formula; symmetry; system; functional; remark; result
LuHgSn2; P4/nmm; -; hybrid DFT (HSE06); -; density of states N(E) averaged over approximately E_F ± 0.2 eV 0.414 states/eV per atom
Mg2CdZnO4; P3m1; +2.4% biaxial strain parallel to (0001); DFT-PBEsol; -; "m_h* (harmonic average over directions) 0.919 m0; E_strained − E_unstrained 6.314 meV per atom; average in-plane normal stress (+ tensile, − compressive) 3.171 GPa"
KTlAu2I4; I222; -3.6% biaxial strain parallel to (010); PET-MAD-S 1.6 (machine-learned potential); -; atomic volume 37 A^3/atom
Hf2Zr4RuSn2; Amm2; -; MACE-MPA-0 (machine-learned potential); "doubtful: it relaxed to a cell whose proportions differ from the given one's by over 8%; without LO-TO splitting"; top zone-centre optical mode 168 1/cm
GeSe2; I-42d; -; hybrid DFT (HSE06); -; atomic volume 29 A^3/atom
MoTlO4; Cmmm; -; DFT (r2SCAN); -; "longitudinal sound velocity v_l (polycrystalline) 5.706 km/s; shear sound speed (polycrystalline) 2.766 km/s; Debye characteristic temperature from elastic data 394.8 K"
Ca7As3O2; I4/mmm; -; DFT-PBEsol; -; formation enthalpy -1.7 eV per atom
HfVBr6; P-31m; ↑↑↓; TASK; -; max. atomic spin moment m_s 2.579 Bohr magnetons
Cs4PtO4; C2/m; -; DFT (r2SCAN); -; theoretical band gap 0.0 eV
alpha-oxygen (O); -; -4.5% biaxial strain parallel to (100); rVV10; -; effective mass of electrons 2.10 m0
Pb4Mg2Se5Te; P-3m1; -; PET-OMat-S (machine-learned potential); -; formation enthalpy -0.7 eV per atom
WAu4; I4/m; +1% [100] uniaxial strain; DFT (r2SCAN); -; "c 4.157 Å; ρ 18.92 g cm⁻³; mean nearest-neighbour (NN) spacing 2.829 Å; shortest W–neighbor distance in the first coordination shell 2.838 Å; longest W–X distance (X = first-shell neighbor) 2.897 Å; mean strain normal to the load axis -0.445 %"
Pt2Si; P-62m; +3% shear deformation between [1-100] and [11-20]; DFT (r2SCAN); -; "density of states N(E) averaged over approximately E_F ± 0.2 eV 0.197 states/eV per atom; E_strained − E_unstrained 0.340 meV per atom; shear stress component 0.288 GPa"
CB4Cl6O; R3m; at 1 GPa; HSE06+D3; -; theoretical band gap 5.3 eV
PtSeO4; Cmcm; -; CHGNet 0.3.0 (machine-learned potential); -; lowest optical-branch frequency at the BZ center (negative for an imaginary mode) 72.71 1/cm
SrLaCd2Si2; Pmma; -; SevenNet-l3i5 (machine-learned potential); -; "isotropic shear modulus μ (Hill approximation) 20.72 GPa; isotropic Young's modulus in the Voigt–Reuss–Hill (VRH) scheme 53.93 GPa; ν (Hill average) 0.301; longitudinal sound velocity v_l (polycrystalline) 3.652 km/s; shear sound speed (polycrystalline) 1.949 km/s; Debye characteristic temperature from elastic data 219.5 K"